Simulation summary

Compound  Symmetry  Method  Remark  Energy of mixing from Co and Fe in the P63/mmc structure [meV/atom]
intermetallic FeCo5  P-62m  WC  doubtful: it includes the strain energy of another functional's geometry  32.97